Calculated properties

We ran HSE06 on r²SCAN geometries on an O atom (bonded to 2 In and 1 Zn; to 3 In and 1 Zn without the defect; 3.18 Å from the defect) at interstitial H (charge -1; as H on metal; nearest metals Ga at 1.6 Å, Zn at 2.1 Å, Zn at 3.0 Å, In at 3.2 Å and Zn at 3.3 Å) in amorphous In-Ga-Zn oxide (In:Ga:Zn = 1:1:2) (remark: such values missed their lab check; a learned potential made the glass; usually not the lowest form at this charge; includes a lasting rearrangement of the glass) and found that its quadrupole coupling C_Q of ¹⁷O is 4.09 MHz.

We ran ωB97M-V//ωB97X-D3(BJ) on gaseous Mo(NtBu)Br2 (name: dibromo(tert-butylimido)molybdenum) and found that its change in the cation's energy on relaxing from the neutral's geometry is -0.30 eV.

We ran PW6B95-D3(BJ)//ωB97X-D3(BJ) on a gas-phase MoO2I2 + HCHO → Mo(HCOO)(OH)I2 addition intermediate (singlet, whose only reacting bonds are the old H-C and the new C-O) (remark: not checked against measurements) and found that its enthalpy at 298 K relative to the separated reactants is 1.8 kJ/mol.

When a vacancy on O's site in ZnInGaO4 (R3m) (ordered model, (1 Zn + 3 In)-coordinated O site, neutral) is calculated with PBEsol (partly with r²SCAN force constants) + T-matrix (remark: not checked against measurements; the real, disordered material conducts heat much less well; a lower structure may have been missed; this charge state may not be the stable one), the resonant phonon-scattering frequency is 1.5 THz.

We ran transition-state theory on rev-vdW-DF2//r²SCAN+rVV10 on the etch step HCl(g) → Cl (on 1 Ti) + H (on 1 O) (HCl splitting its H-Cl bond, starting over Ti and O) on fluorinated anatase TiO2(001), with 4.7 terminal F per nm² (1.28 nm² cell) (remark: not checked against measurements) and found that its log10 of the rate of crossing the barrier in s⁻¹ (from the gas at 1 Torr, per free site, 25 °C) is 2.9, its log10 of the rate of crossing the barrier in s⁻¹ (from the gas at 1 Torr, per free site, 250 °C) is 3.0, its log10 of the rate of crossing the barrier in s⁻¹ (from the gas at 1 Torr, per free site, 600 °C) is 3.2 and its log10 of the rate constant of crossing the barrier in s⁻¹ (from the adsorbed state, 25 °C) is 10.4.

We ran ωB97M-V//ωB97X-D3(BJ) on the gas-phase dissociative electron attachment e⁻ + SiMe(NH2) → Si(NH2) + CH3⁻ (remark: not checked against measurements) and found that its thermochemical threshold energy at 0 K is 3.12 eV.

When substitutional silicon on an titanium site in a-Ti35Al15N50 (mean over sites) is calculated with r2SCAN meta-GGA (remark: not checked against measurements; a learned potential made the glass; some hops don't start from their lowest state; sites were chosen for an easy hop of the host's atom), the binding energy to a neighbouring Ti vacancy (positive if they attract) is 0.54 eV, the barrier to hop into a neighbouring Ti vacancy is 1.16 eV and the activation energy of the vacancy hop relative to Ti's own (barrier difference less binding) is -0.01 eV.

We ran ωB97M-V/SMD//B3LYP-D4 on the aqueous oxidation of the Ge-H bond of GeH(GeH3)2-H (a cluster model of germanium) by H2O2 with H3O⁺ (3 further explicit waters, etchant at 1 mol/L, its parts already together, one-step oxidation) (remark: this method missed its lab check; ωB97M-V's barriers for Ge and SiGe are far above those from measured etch rates) and found that its Gibbs energy barrier at 25 °C (largest rise from the reactants or any minimum reached first) is 123.7 kJ/mol and its log10 of the Eyring rate per bond in s⁻¹ (25 °C, 1 mol/L of preassociated etchant) is -8.9.

We ran rev-vdW-DF2 on lone Y atom on a substrate-free pristine 1H-NbS2 single layer (remark: the same calculation in r2SCAN+rVV10 missed its lab check) and found that its binding energy (at its deepest site, against the free atom, positive if bound) is 7.20 eV, its energy relative to the free atom (at the transition state for passing through) is -2.63 eV, its energy relative to bulk Y (at its deepest site) is -2.97 eV and its energy relative to bulk Y (at the transition state for passing through) is 1.60 eV.

We ran ωB97X-D3(BJ) on the transition state of the gas-phase reaction Hf(CH3O)(MeCp)2(CH3) + SiH3NHSiH3 → Hf(N(SiH3)2)(MeCp)2(CH3) + CH3OH (singlet path; second reactant: a molecular model of an imide bridge; surface modeled: silicon nitride) and found that its H-O distance (forming bond) is 1.17 Å and its H-O Mayer bond order (forming bond) is 0.48.

When interstitial H in 4H-SiC (P63mc) (4H polytype, charge -1) is calculated with r2SCAN meta-GGA (remark: such values missed their lab check; the frozen core may make Si's shifts 10 to 20% too large), the initial-state Si 2p binding-energy shift from the perfect crystal (mean over 4 atoms 1.8 Å from the defect's centre) is -0.43 eV and the initial-state Si 2p binding-energy shift from the perfect crystal (mean over 5 atoms 3.6 Å from the defect's centre) is -0.39 eV.

We ran harmonic transition-state theory on r²SCAN+rVV10//rev-vdW-DF2 on the surface reaction CH2CNC_ads → CH2C_ads + CN_ads over Co(0001) (remark: the same calculation in rev-vdW-DF2 missed its lab check on barriers) and found that its log10 of the forward rate constant in s⁻¹ (200 °C) is 11.8, its log10 of the forward rate constant in s⁻¹ (300 °C) is 12.2, its log10 of the forward rate constant in s⁻¹ (400 °C) is 12.4 and its log10 of the backward rate constant in s⁻¹ (300 °C, per site at unit coverages) is 2.6.